Computed values

Calculations on monoclinic Sr5Si4 in C2/m with DFT (r2SCAN) yield an imaginary dielectric function ε_2 (interband only) at 3 eV of 13 and an imaginary dielectric function ε_2 (interband only) at 5 eV of 5.5.

Calculations on orthorhombic MgGa4 in Imma with DFT (r2SCAN) yield an imaginary dielectric function ε_2 (interband only) at 0.5 eV of 177, an imaginary dielectric function ε_2 (interband only) at 0.75 eV of 109, an imaginary dielectric function ε_2 (interband only) at 1 eV of 79, an imaginary dielectric function ε_2 (interband only) at 1.25 eV of 54, an imaginary dielectric function ε_2 (interband only) at 1.5 eV of 38 and an imaginary dielectric function ε_2 (interband only) at 2 eV of 23.

Calculations on orthorhombic FePtAl in Cmcm with DFT (r2SCAN) yield an imaginary dielectric function ε_2 (interband only) at 3 eV of 11 and an imaginary dielectric function ε_2 (interband only) at 5 eV of 7.5.

Calculations on monoclinic Ca6Cu2Si7 in C2/m with DFT (r2SCAN) yield an imaginary dielectric function ε_2 (interband only) at 3 eV of 13 and an imaginary dielectric function ε_2 (interband only) at 5 eV of 7.0.

With DFT (r2SCAN), we obtain for hexagonal Pd5AuIn3 in P6_3/mcm an imaginary dielectric function ε_2 (interband only) at 0.5 eV of 90, an imaginary dielectric function ε_2 (interband only) at 0.75 eV of 52, an imaginary dielectric function ε_2 (interband only) at 1 eV of 34, an imaginary dielectric function ε_2 (interband only) at 1.25 eV of 18, an imaginary dielectric function ε_2 (interband only) at 1.5 eV of 12 and an imaginary dielectric function ε_2 (interband only) at 2 eV of 9.6.

With DFT (r2SCAN), we obtain for tetragonal BaCa2MgNi in P4/mmm an imaginary dielectric function ε_2 (interband only) at 0.5 eV of 29, an imaginary dielectric function ε_2 (interband only) at 0.75 eV of 26, an imaginary dielectric function ε_2 (interband only) at 1 eV of 23, an imaginary dielectric function ε_2 (interband only) at 1.25 eV of 20, an imaginary dielectric function ε_2 (interband only) at 1.5 eV of 17 and an imaginary dielectric function ε_2 (interband only) at 2 eV of 12.

Calculations on TiV4W3 in P4/mmm with DFT (r2SCAN) yield an imaginary dielectric function ε_2 (interband only) at 3 eV of 20 and an imaginary dielectric function ε_2 (interband only) at 5 eV of 19.

With DFT (r2SCAN), we obtain for Mg3Au2Zn3 in Cmcm an imaginary dielectric function ε_2 (interband only) at 3 eV of 9.5 and an imaginary dielectric function ε_2 (interband only) at 5 eV of 2.9.

Calculations on tetragonal LaCuGa2Al in I-4m2 with DFT (r2SCAN) yield an imaginary dielectric function ε_2 (interband only) at 3 eV of 17 and an imaginary dielectric function ε_2 (interband only) at 5 eV of 10.

With DFT (r2SCAN), we obtain for monoclinic TiNb5C6 in C2/m an imaginary dielectric function ε_2 (interband only) at 0.5 eV of 36, an imaginary dielectric function ε_2 (interband only) at 0.75 eV of 21, an imaginary dielectric function ε_2 (interband only) at 1 eV of 9.7, an imaginary dielectric function ε_2 (interband only) at 1.25 eV of 8.1, an imaginary dielectric function ε_2 (interband only) at 1.5 eV of 7.9 and an imaginary dielectric function ε_2 (interband only) at 2 eV of 9.4.

Calculations on orthorhombic Sr4Pd3Ga in Pmm2 with DFT (r2SCAN) yield an imaginary dielectric function ε_2 (interband only) at 3 eV of 7.4 and an imaginary dielectric function ε_2 (interband only) at 5 eV of 2.8.

With DFT (r2SCAN), we obtain for trigonal BaMgZn2Al2 in P-3m1 an imaginary dielectric function ε_2 (interband only) at 0.5 eV of 44, an imaginary dielectric function ε_2 (interband only) at 0.75 eV of 28, an imaginary dielectric function ε_2 (interband only) at 1 eV of 15, an imaginary dielectric function ε_2 (interband only) at 1.25 eV of 15, an imaginary dielectric function ε_2 (interband only) at 1.5 eV of 26 and an imaginary dielectric function ε_2 (interband only) at 2 eV of 35.

Calculations on L12 Cu3Ag in Pm-3m with DFT (r2SCAN) yield an imaginary dielectric function ε_2 (interband only) at 3 eV of 6.0 and an imaginary dielectric function ε_2 (interband only) at 5 eV of 4.9.

With DFT (r2SCAN), we obtain for rhombohedral Pt2CuSn4 in R-3m an imaginary dielectric function ε_2 (interband only) at 0.5 eV of 57, an imaginary dielectric function ε_2 (interband only) at 0.75 eV of 64, an imaginary dielectric function ε_2 (interband only) at 1 eV of 43, an imaginary dielectric function ε_2 (interband only) at 1.25 eV of 33, an imaginary dielectric function ε_2 (interband only) at 1.5 eV of 25 and an imaginary dielectric function ε_2 (interband only) at 2 eV of 14.

Calculations on Y2RuIr3Ga4 in P-4m2 with DFT (r2SCAN) yield an imaginary dielectric function ε_2 (interband only) at 0.5 eV of 55, an imaginary dielectric function ε_2 (interband only) at 0.75 eV of 43, an imaginary dielectric function ε_2 (interband only) at 1 eV of 34, an imaginary dielectric function ε_2 (interband only) at 1.25 eV of 32, an imaginary dielectric function ε_2 (interband only) at 1.5 eV of 31 and an imaginary dielectric function ε_2 (interband only) at 2 eV of 22.

With DFT (r2SCAN), we obtain for tetragonal RhPdPt2 in P4/mmm an imaginary dielectric function ε_2 (interband only) at 3 eV of 13 and an imaginary dielectric function ε_2 (interband only) at 5 eV of 4.3.

Calculations on monoclinic Ca2Mo2Si2C in C2/m with DFT (r2SCAN) yield an imaginary dielectric function ε_2 (interband only) at 3 eV of 13 and an imaginary dielectric function ε_2 (interband only) at 5 eV of 7.0.

Calculations on tetragonal Ti3RuPd4 in P4/mmm with DFT (r2SCAN) yield an imaginary dielectric function ε_2 (interband only) at 0.5 eV of 51, an imaginary dielectric function ε_2 (interband only) at 0.75 eV of 22, an imaginary dielectric function ε_2 (interband only) at 1 eV of 14, an imaginary dielectric function ε_2 (interband only) at 1.25 eV of 13, an imaginary dielectric function ε_2 (interband only) at 1.5 eV of 19 and an imaginary dielectric function ε_2 (interband only) at 2 eV of 25.

With DFT (r2SCAN), we obtain for orthorhombic Zr2Pd8Si in Immm an imaginary dielectric function ε_2 (interband only) at 0.5 eV of 38, an imaginary dielectric function ε_2 (interband only) at 0.75 eV of 25, an imaginary dielectric function ε_2 (interband only) at 1 eV of 26, an imaginary dielectric function ε_2 (interband only) at 1.25 eV of 25, an imaginary dielectric function ε_2 (interband only) at 1.5 eV of 23 and an imaginary dielectric function ε_2 (interband only) at 2 eV of 21.

With DFT (r2SCAN), we obtain for orthorhombic Ca3Mg2Al in Cmmm an imaginary dielectric function ε_2 (interband only) at 3 eV of 6.6 and an imaginary dielectric function ε_2 (interband only) at 5 eV of 2.1.

Calculations on trigonal Ag3ZnAl6 in P-3m1 with DFT (r2SCAN) yield an imaginary dielectric function ε_2 (interband only) at 0.5 eV of 211, an imaginary dielectric function ε_2 (interband only) at 0.75 eV of 100, an imaginary dielectric function ε_2 (interband only) at 1 eV of 80, an imaginary dielectric function ε_2 (interband only) at 1.25 eV of 75, an imaginary dielectric function ε_2 (interband only) at 1.5 eV of 46 and an imaginary dielectric function ε_2 (interband only) at 2 eV of 24.

With DFT (r2SCAN), we obtain for tetragonal CaNiIrGe2 in I-4m2 an imaginary dielectric function ε_2 (interband only) at 0.5 eV of 48, an imaginary dielectric function ε_2 (interband only) at 0.75 eV of 33, an imaginary dielectric function ε_2 (interband only) at 1 eV of 26, an imaginary dielectric function ε_2 (interband only) at 1.25 eV of 20, an imaginary dielectric function ε_2 (interband only) at 1.5 eV of 16 and an imaginary dielectric function ε_2 (interband only) at 2 eV of 11.

Calculations on tetragonal MgPt2Cu in I4/mmm with DFT (r2SCAN) yield an imaginary dielectric function ε_2 (interband only) at 0.5 eV of 39, an imaginary dielectric function ε_2 (interband only) at 0.75 eV of 31, an imaginary dielectric function ε_2 (interband only) at 1 eV of 24, an imaginary dielectric function ε_2 (interband only) at 1.25 eV of 23, an imaginary dielectric function ε_2 (interband only) at 1.5 eV of 20 and an imaginary dielectric function ε_2 (interband only) at 2 eV of 14.

Calculations on tetragonal La2Ni3AlGe4 in P-4m2 with DFT (r2SCAN) yield an imaginary dielectric function ε_2 (interband only) at 0.5 eV of 43, an imaginary dielectric function ε_2 (interband only) at 0.75 eV of 27, an imaginary dielectric function ε_2 (interband only) at 1 eV of 22, an imaginary dielectric function ε_2 (interband only) at 1.25 eV of 18, an imaginary dielectric function ε_2 (interband only) at 1.5 eV of 16 and an imaginary dielectric function ε_2 (interband only) at 2 eV of 15.